Simulation summary

crystal  system  theory  remark  classical capture barrier from the configuration-coordinate curves (hole capture at charge -1) [eV]
baddeleyite-type HfO2  Mo-on-Hf substitution, total spin moment of 2 μB in the 0 charge state and 3 μB in the -1 charge state  hybrid DFT (HSE06)  the host also self-traps holes; from an extrapolated curve; such barriers missed their lab check, and real ones can be far lower  1.89